When niobium(V) chloride (space group P21/c) is calculated with r²SCAN+rVV10, the electron DOS effective mass is 18 m_0, the conduction-band effective DOS at room temperature is 1.9e+21 cm⁻³, the energy difference between the first and second conduction bands is 0.00 eV, the hole effective mass is 6.5 m_0, the m_h* (DOS) is 10 m_0 and the valence-band effective DOS at room temperature is 8.1e+20 cm⁻³.
When Ba2ZnPN (space group P21/m) is calculated with r²SCAN+rVV10, the electron DOS effective mass is 2.3 m_0, the conduction-band effective DOS at room temperature is 8.8e+19 cm⁻³, the energy difference between the first and second conduction bands is 0.00 eV, the hole effective mass is 0.40 m_0, the m_h* (DOS) is 1.4 m_0 and the valence-band effective DOS at room temperature is 4.1e+19 cm⁻³.
When Rb3LaNp2Te6 (space group C2/m) is calculated with r²SCAN+rVV10, the electron DOS effective mass is 0.93 m_0, the conduction-band effective DOS at room temperature is 2.3e+19 cm⁻³, the gap to the next-higher conduction band in the same spin channel is 0.04 eV, the energy distance to the bottom of the conduction band of opposite spin is 0.28 eV, the hole effective mass is 0.92 m_0 and the m_h* (DOS) is 0.57 m_0.
We ran r²SCAN on Ce2CdZnAs2O2 (space group P-4m2) and found that its electron DOS effective mass is 0.40 m_0, its conduction-band effective DOS at room temperature is 6.3e+18 cm⁻³, its gap to the next-higher conduction band in the same spin channel is 0.19 eV, its energy distance to the bottom of the conduction band of opposite spin is 0.26 eV, its hole effective mass is 20 m_0 and its m_h* (DOS) is 12 m_0.
We ran r²SCAN+rVV10 on C14H12N4O5 (space group P-1) and found that its electron DOS effective mass is 13 m_0, its conduction-band effective DOS at room temperature is 1.2e+21 cm⁻³, its energy difference between the first and second conduction bands is 0.00 eV, its hole effective mass is 19 m_0, its m_h* (DOS) is 8.6 m_0 and its valence-band effective DOS at room temperature is 6.3e+20 cm⁻³.
We ran r²SCAN on Li2VO2(PO4) (space group Pna21) and found that its electron DOS effective mass is 12 m_0, its conduction-band effective DOS at room temperature is 1.1e+21 cm⁻³, its energy difference between the first and second conduction bands is 0.00 eV, its hole effective mass is 8.3 m_0, its m_h* (DOS) is 12 m_0 and its valence-band effective DOS at room temperature is 1.1e+21 cm⁻³.
We ran r²SCAN+rVV10 on SrCaZnAs2 (space group Cmc21) and found that its electron DOS effective mass is 0.47 m_0, its conduction-band effective DOS at room temperature is 8e+18 cm⁻³, its energy difference between the first and second conduction bands is 0.76 eV, its hole effective mass is 0.51 m_0, its m_h* (DOS) is 0.94 m_0 and its valence-band effective DOS at room temperature is 2.3e+19 cm⁻³.
When CaSi7N10 (space group Pc) is calculated with r²SCAN, the electron DOS effective mass is 0.57 m_0, the conduction-band effective DOS at room temperature is 1.1e+19 cm⁻³, the energy difference between the first and second conduction bands is 0.54 eV, the hole effective mass is 3.5 m_0, the m_h* (DOS) is 5.5 m_0 and the valence-band effective DOS at room temperature is 3.3e+20 cm⁻³.
We ran r²SCAN+rVV10 on Sb6O5F8 (space group P1) and found that its electron DOS effective mass is 2.9 m_0, its conduction-band effective DOS at room temperature is 1.2e+20 cm⁻³, its energy difference between the first and second conduction bands is 0.28 eV, its hole effective mass is 1.6 m_0, its m_h* (DOS) is 4.7 m_0 and its valence-band effective DOS at room temperature is 2.6e+20 cm⁻³.
When BaCd(SeO3)2 (space group Pnma) is calculated with r²SCAN, the electron DOS effective mass is 3.8 m_0, the conduction-band effective DOS at room temperature is 1.8e+20 cm⁻³, the energy difference between the first and second conduction bands is 0.00 eV, the hole effective mass is 2.7 m_0, the m_h* (DOS) is 6.7 m_0 and the valence-band effective DOS at room temperature is 4.4e+20 cm⁻³.
We ran r²SCAN on tantalum(V) oxide (space group Pbam) and found that its electron DOS effective mass is 1.1 m_0, its conduction-band effective DOS at room temperature is 3.1e+19 cm⁻³, its energy difference between the first and second conduction bands is 0.82 eV, its hole effective mass is 5.7 m_0, its m_h* (DOS) is 6.8 m_0 and its valence-band effective DOS at room temperature is 4.5e+20 cm⁻³.
We ran r²SCAN+U on NiSeO2 (space group P1) and found that its electron DOS effective mass is 2.4 m_0, its conduction-band effective DOS at room temperature is 9.6e+19 cm⁻³, its gap to the next-higher conduction band in the same spin channel is 0.28 eV, its hole effective mass is 2.1 m_0, its m_h* (DOS) is 4.3 m_0 and its valence-band effective DOS at room temperature is 2.3e+20 cm⁻³.
We ran r²SCAN on La7GdO12 (space group I212121) and found that its electron DOS effective mass is 0.57 m_0, its conduction-band effective DOS at room temperature is 1.1e+19 cm⁻³, its gap to the next-higher conduction band in the same spin channel is 0.33 eV, its energy distance to the bottom of the conduction band of opposite spin is 0.02 eV, its hole effective mass is 8.4 m_0 and its m_h* (DOS) is 7.0 m_0.
We ran r²SCAN+rVV10 on C14H11FN2OS (space group P-1) and found that its electron DOS effective mass is 4.7 m_0, its conduction-band effective DOS at room temperature is 2.5e+20 cm⁻³, its energy difference between the first and second conduction bands is 0.04 eV, its hole effective mass is 16 m_0, its m_h* (DOS) is 8.2 m_0 and its valence-band effective DOS at room temperature is 5.9e+20 cm⁻³.
We ran r²SCAN on TmY2N3 (space group P-3m1) and found that its electron DOS effective mass is 0.63 m_0, its conduction-band effective DOS at room temperature is 1.3e+19 cm⁻³, its energy difference between the first and second conduction bands is 3.34 eV, its hole effective mass is 0.50 m_0, its m_h* (DOS) is 1.2 m_0 and its valence-band effective DOS at room temperature is 3.4e+19 cm⁻³.
We ran r²SCAN+rVV10 on elemental fluorine (space group Cmce) and found that its electron DOS effective mass is 3.6 m_0, its conduction-band effective DOS at room temperature is 1.7e+20 cm⁻³, its energy difference between the first and second conduction bands is 0.91 eV, its hole effective mass is 14 m_0, its m_h* (DOS) is 22 m_0 and its valence-band effective DOS at room temperature is 2.5e+21 cm⁻³.
When CsVO(PO4) (space group P212121) is calculated with r²SCAN+U, the electron DOS effective mass is 7.7 m_0, the conduction-band effective DOS at room temperature is 5.4e+20 cm⁻³, the gap to the next-higher conduction band in the same spin channel is 0.00 eV, the energy distance to the bottom of the conduction band of opposite spin is 0.69 eV, the hole effective mass is 49 m_0 and the m_h* (DOS) is 17 m_0.
We ran r²SCAN+rVV10 on BaMnSnSe4 (space group Fdd2) and found that its electron DOS effective mass is 1.6 m_0, its conduction-band effective DOS at room temperature is 4.9e+19 cm⁻³, its gap to the next-higher conduction band in the same spin channel is 0.06 eV, its hole effective mass is 8.1 m_0, its m_h* (DOS) is 6.9 m_0 and its valence-band effective DOS at room temperature is 4.6e+20 cm⁻³.
We ran r²SCAN+rVV10 on BiMgInBr6 (space group P-31c) and found that its electron DOS effective mass is 2.7 m_0, its conduction-band effective DOS at room temperature is 1.1e+20 cm⁻³, its energy difference between the first and second conduction bands is 0.00 eV, its hole effective mass is 0.88 m_0, its m_h* (DOS) is 1.4 m_0 and its valence-band effective DOS at room temperature is 4.2e+19 cm⁻³.
We ran r²SCAN+rVV10 on KNa2AcBr6 (space group R3) and found that its electron DOS effective mass is 0.38 m_0, its conduction-band effective DOS at room temperature is 5.8e+18 cm⁻³, its energy difference between the first and second conduction bands is 0.55 eV, its hole effective mass is 15 m_0, its m_h* (DOS) is 17 m_0 and its valence-band effective DOS at room temperature is 1.8e+21 cm⁻³.
When C14H14O2Se2 (space group P-1) is calculated with r²SCAN+rVV10, the electron DOS effective mass is 3.6 m_0, the conduction-band effective DOS at room temperature is 1.7e+20 cm⁻³, the energy difference between the first and second conduction bands is 0.33 eV, the hole effective mass is 3.8 m_0, the m_h* (DOS) is 4.8 m_0 and the valence-band effective DOS at room temperature is 2.6e+20 cm⁻³.
We ran r²SCAN+rVV10 on Cs3TaTe4 (space group I-43m) and found that its electron DOS effective mass is 1.4 m_0, its conduction-band effective DOS at room temperature is 4.3e+19 cm⁻³, its energy difference between the first and second conduction bands is 0.00 eV, its hole effective mass is 1.3 m_0, its m_h* (DOS) is 2.6 m_0 and its valence-band effective DOS at room temperature is 1e+20 cm⁻³.
When K3Y(BO3)2 (space group Pnnm) is calculated with r²SCAN, the electron DOS effective mass is 0.58 m_0, the conduction-band effective DOS at room temperature is 1.1e+19 cm⁻³, the energy difference between the first and second conduction bands is 0.83 eV, the hole effective mass is 2.1 m_0, the m_h* (DOS) is 2.6 m_0 and the valence-band effective DOS at room temperature is 1.1e+20 cm⁻³.
We ran r²SCAN+U on CsEuMnO3 (space group Cmcm) and found that its electron DOS effective mass is 11 m_0, its conduction-band effective DOS at room temperature is 9.4e+20 cm⁻³, its gap to the next-higher conduction band in the same spin channel is 0.00 eV, its hole effective mass is 5.0 m_0, its m_h* (DOS) is 7.1 m_0 and its valence-band effective DOS at room temperature is 4.8e+20 cm⁻³.